{"compound": "tetragonal HfSiO₄", "space_group": "I4₁md, #109", "method": "DFT (LDA)", "remark": "doubtful: it includes the strain energy of another functional's geometry", "mixing energy relative to HfO₂ and SiO₂ in the P42/mnm structure [meV atom⁻¹]": 161.5}
{"compound": "orthorhombic HfSi₃O₈", "space_group": "Immm, #71", "method": "DFT (r2SCAN)", "remark": "doubtful: the cell and its end members may not have kept one structure", "mixing energy relative to HfO₂ and SiO₂ in the P42/mnm structure [meV atom⁻¹]": 180.0}